DFT results

compound, symmetry, case, functional, remark, result
indium gallium zinc oxide, P2/m, "Se_O, cation-ordered structure, O site coordinated by 1 Ga + 3 In, average distance 2.15 Å, total magnetic moment 1 μB for q = +3 and 0 μB for q = +2, metastable configuration for q = +2", HSE06 + one-dimensional multiphonon theory, "it has rearranged away from the named sites; one charge is never the lowest (negative U); an unsure charge correction; one vibration describes it poorly; the repulsion is overstated; depends on where the coupling is taken; such values missed their lab check badly, and real capture can be far faster", "direct multiphonon hole capture cross-section at 300 K, charge state +2 5.3e-24 cm²; direct multiphonon hole capture cross-section at 450 K, charge state +2 6.4e-23 cm²; Cp (300 K, direct multiphonon capture, defect charge q = +2 before capture) 4.3e-17 cm³/s; Ea of the hole-capture cross-section σp(T) around 300 K (initial charge state q = +2) 0.17 eV"
4H-SiC, P63mc, "Ag on Si's site, on the hexagonal site of Si, net spin 3 μB at charge 0 and 2 μB at charge -1", HSE06 + one-dimensional multiphonon theory, "the spin is unsure; other routes probably dominate; such values missed their lab check badly, and real capture can be far faster", "direct multiphonon hole capture cross-section at 300 K, charge state -1 5.3e-23 cm²; direct multiphonon hole capture cross-section at 150 K, charge state -1 5.4e-23 cm²; direct multiphonon hole capture cross-section at 450 K, charge state -1 9.7e-23 cm²; Cp (300 K, direct multiphonon capture, defect charge q = -1 before capture) 4.8e-16 cm³/s; Ea of the hole-capture cross-section σp(T) around 300 K (initial charge state q = -1) 0.02 eV"
monoclinic gallia, -, "Ga_i, net magnetization 0 μB (q = +3), 1 μB (q = +2)", r²SCAN + one-dimensional multiphonon theory with HSE06 coupling, "one charge is never the lowest (negative U); from an extrapolated curve; near or past the s-wave limit, so it only shows fast capture; such values missed their lab check badly, and real capture can be far faster", direct MPE electron capture cross section at 300 K (initial charge +3) 1.2e-13 cm²
β-trisilicon tetranitride, -, "Cr_Si, net magnetization 2 μB (q = 0), 3 μB (q = -1)", r²SCAN + one-dimensional multiphonon theory with HSE06 coupling, "other routes probably dominate; depends on where the coupling is taken; such values missed their lab check badly, and real capture can be far faster", "direct multiphonon hole capture cross-section at 300 K, charge state -1 5.1e-21 cm²"
hafnium(IV) silicate, I41/amd, "Va_Hf, net magnetization 0 μB (q = -2), 1 μB (q = -3)", HSE06 + one-dimensional multiphonon theory, "a lower electronic state was found; one charge is never the lowest (negative U); one vibration describes it poorly; near or past the s-wave limit, so it only shows fast capture; such values missed their lab check badly, and real capture can be far faster", "direct multiphonon hole capture cross-section at 300 K, charge state -3 3.2e-12 cm²; direct multiphonon hole capture cross-section at 150 K, charge state -3 4.8e-12 cm²; direct multiphonon hole capture cross-section at 450 K, charge state -3 2.4e-12 cm²; Cp (300 K, direct multiphonon capture, defect charge q = -3 before capture) 2e-05 cm³/s; Ea of the hole-capture cross-section σp(T) around 300 K (initial charge state q = -3) -0.02 eV"
c-elemental silicon, -, "Sb_Si–H_i complex, net magnetization 0 μB (q = +2), 1 μB (q = +1)", HSE06 + one-dimensional multiphonon theory, "one charge is never the lowest (negative U); the pair isn't bound at some charges; from an extrapolated curve; other routes probably dominate; such values missed their lab check badly, and real capture can be far faster", "direct MPE electron capture cross section at 300 K (initial charge +2) 2.6e-18 cm²; direct MPE electron capture cross section at 150 K (initial charge +2) 5.3e-20 cm²; direct MPE electron capture cross section at 450 K (initial charge +2) 3.6e-17 cm²; electron trapping coefficient at 300 K via direct multiphonon emission, trap charge state +2 prior to capture 5.3e-11 cm³/s; activation energy of the electron capture cross-section near 300 K, charge state +2 0.17 eV"
monoclinic hafnium dioxide, -, "substitutional vanadium impurity at the Hf site, net magnetization 2 μB (q = -1), 3 μB (q = -2)", HISS + one-dimensional multiphonon theory with HSE06 coupling, "other routes probably dominate; such values missed their lab check badly, and real capture can be far faster", direct MPE electron capture cross section at 300 K (initial charge -1) 1e-18 cm²
wurtzite gallium mononitride, -, "Ge_N, net magnetization 1 μB (q = 0), 0 μB (q = -1)", DD-r²SCAN + one-dimensional multiphonon theory with HSE06 coupling, "from an extrapolated curve; other routes probably dominate; such values missed their lab check badly, and real capture can be far faster", "direct multiphonon hole capture cross-section at 300 K, charge state -1 2.4e-22 cm²"
zinc-blende Si0.5Ge0.5, -, "Mn_Si, ordered compound, not a random alloy, M_tot(q = +1) = 2 μB, M_tot(q = 0) = 3 μB", HSE06 + one-dimensional multiphonon theory, "may be a broken-symmetry spin state; the carrier changes its orbital on the way; such values missed their lab check badly, and real capture can be far faster", "direct multiphonon hole capture cross-section at 300 K, charge state 0 2.9e-15 cm²; direct multiphonon hole capture cross-section at 150 K, charge state 0 5.4e-15 cm²; direct multiphonon hole capture cross-section at 450 K, charge state 0 1.9e-15 cm²; Cp (300 K, direct multiphonon capture, defect charge q = 0 before capture) 4.9e-08 cm³/s; Ea of the hole-capture cross-section σp(T) around 300 K (initial charge state q = 0) -0.02 eV"
α-aluminium oxide, -, "Rh_i, net magnetization 1 μB (q = 0), 0 μB (q = -1)", HSE06 + one-dimensional multiphonon theory, "one vibration describes it poorly; depends on where the coupling is taken; such values missed their lab check badly, and real capture can be far faster", "direct MPE electron capture cross section at 300 K (initial charge 0) 1.4e-14 cm²; direct MPE electron capture cross section at 150 K (initial charge 0) 1.9e-14 cm²; direct MPE electron capture cross section at 450 K (initial charge 0) 1.3e-14 cm²; electron trapping coefficient at 300 K via direct multiphonon emission, trap charge state 0 prior to capture 2.6e-07 cm³/s; activation energy of the electron capture cross-section near 300 K, charge state 0 -0.01 eV"
zinc-blende indium monophosphide, F-43m, "Va_P, net magnetization 1 μB (q = +2), 0 μB (q = +1)", r²SCAN + one-dimensional multiphonon theory with HSE06 coupling, "one charge is never the lowest (negative U); one vibration describes it poorly; one charge would lose its carrier to a band; other routes probably dominate; such values missed their lab check badly, and real capture can be far faster", direct MPE electron capture cross section at 300 K (initial charge +2) 1.9e-18 cm²
alpha-quartz silicon(IV) oxide, -, "Ir_i, net magnetization 1 μB (q = 0), 0 μB (q = -1)", DD-r²SCAN + one-dimensional multiphonon theory with HSE06 coupling, "depends on where the coupling is taken; such values missed their lab check badly, and real capture can be far faster", direct MPE electron capture cross section at 300 K (initial charge 0) 2.9e-22 cm²
A-lanthanum(III) oxide, -, "Va_La, total magnetic moment 0 μB for q = -1 and 1 μB for q = -2, metastable configuration at q = -2", HSE06 + one-dimensional multiphonon theory, "a lower electronic state was found; one charge is never the lowest (negative U); the carrier changes its orbital on the way; one vibration describes it poorly; the host also self-traps holes; other routes probably dominate; near or past the s-wave limit, so it only shows fast capture; such values missed their lab check badly, and real capture can be far faster", "direct multiphonon hole capture cross-section at 300 K, charge state -2 3.5e-15 cm²; direct multiphonon hole capture cross-section at 150 K, charge state -2 2e-15 cm²; direct multiphonon hole capture cross-section at 450 K, charge state -2 4.4e-15 cm²; Cp (300 K, direct multiphonon capture, defect charge q = -2 before capture) 2.7e-08 cm³/s; Ea of the hole-capture cross-section σp(T) around 300 K (initial charge state q = -2) 0.02 eV"
w-aluminium nitride, -, "Zn_Al, net magnetization 1 μB (q = 0), 0 μB (q = -1)", HSE06 + one-dimensional multiphonon theory, "from an extrapolated curve; near or past the s-wave limit, so it only shows fast capture; such values missed their lab check badly, and real capture can be far faster", "direct multiphonon hole capture cross-section at 300 K, charge state -1 5e-13 cm²; direct multiphonon hole capture cross-section at 150 K, charge state -1 8.9e-13 cm²; direct multiphonon hole capture cross-section at 450 K, charge state -1 3.8e-13 cm²; Cp (300 K, direct multiphonon capture, defect charge q = -1 before capture) 4.6e-06 cm³/s; Ea of the hole-capture cross-section σp(T) around 300 K (initial charge state q = -1) -0.02 eV"